DFT results

compound & symmetry & method & result \\
\hline
(001) Rb$_3$SbSe$_4$ surface & Pnma & r2SCAN+rVV10 & surface energy γ 0.27 J/m^2 \\
O$_6$Sr$_2$TaY & P2$_1$/c & DFT-r2SCAN & largest principal value of the r2SCAN BTE lattice thermal conductivity tensor at 300 K 3.34 W/mK \\
Y2Fe2Si2B & C2/m & DFT-r2SCAN & second-largest principal plasma energy ħω_p as a fraction of the largest 0.77; solar absorptance of a flat surface 51 %; luminous transmittance in daylight (200 nm film) 0.00 %; Q$_{LSP}$ (−ε′/ε″) at 555 nm 0.00; reflectivity at 555 nm 47 %; reflectance difference between polarizations at 555 nm 6 points \\
(10$\bar{1}$3) N$_3$YZr$_2$ surface & P$\bar{3}$m1 & DFT-r2SCAN & work function Φ 2.43 eV \\
AlGeTi & Cmcm & r2SCAN with the coupling to phonons & Sommerfeld constant from r2SCAN with any spin-orbit coupling correction included 3.56 mJ/(mol K²) \\
Ag$_2$In$_2$S$_3$Se & C2 & r2SCAN+rVV10 & κ$_{ph}$,a (300 K, r2SCAN BTE) 0.62 W/mK; lattice thermal conductivity along the b axis at 300 K (BTE, r2SCAN) 0.44 W/mK; c-axis lattice thermal conductivity at 300 K from the Boltzmann transport equation with r2SCAN 0.58 W/mK; mean free path above which phonons carry half of the heat at 300 K (Boltzmann transport, r²SCAN) 3.5 nm; r2SCAN-BTE orientationally averaged lattice thermal conductivity at 300 K in the isotopically pure limit 0.54 W/mK; four-phonon contribution to the total scattering rate of heat-carrying phonons at 300 K (BTE, r2SCAN) 36.5 % \\
InZn$_2$Zr & P4/mmm & DFT-r2SCAN & elastic shear modulus 65 GPa; E 161 GPa \\
CuIn2PS2 & I-4m2 & DFT-r2SCAN & high-frequency dielectric constant ε$_∞$ (r2SCAN) 10.10 \\